First-principles data

formula & space group & functional & result \\
\hline
ZnMg$_2$O$_3$ & Cmmm & rigid-ion Morse (force field) & volume 9 Å³ per atom \\
Si$_2$GeSn & P3m1 & HSE06 & calculated widest gap near the Fermi level 0.418 eV; calculated gap between filled and empty levels 0.418 eV \\